DFT results

## Ga₂O₃ (amorphous), Ga atom (neighbours O at 1.80, 1.87, 1.89 and 1.90 Å; nearest metal Ga at 2.94 Å; 2.37 Å from the defect) at interstitial H (charge +1; as a hydroxyl; nearest metals Ga at 2.4 Å, Ga at 2.6 Å, Ga at 2.6 Å, Ga at 3.1 Å and Ga at 3.4 Å)
r²SCAN results
remark: not checked against measurements; a learned potential made the glass; includes a lasting rearrangement of the glass; without the cell's charged background, about 0.2 eV higher per unit of positive charge; with the core hole its sign may differ
initial-state Ga 1s binding-energy shift (relative to its element's mean in the defect-free film): 0.42 eV
initial-state Ga 1s binding-energy shift (relative to the same atom without the defect): 0.39 eV